{"formula": "hexagonal WO3", "sg": "P6/mmm", "case": "+1.6% strain along [0001], no Poisson relaxation", "xc": "DFT-PBEsol", "E(ε) − E(0) [meV atom⁻¹]": 6.466, "tension-positive uniaxial stress [GPa]": 8.755}
{"formula": "ordered Hf0.5Zr0.5GeO4", "sg": "C2/m", "case": "uniaxial strain ε = +1.5% along [010]", "xc": "DFT-PBE", "calculated bandgap [eV]": 1.34}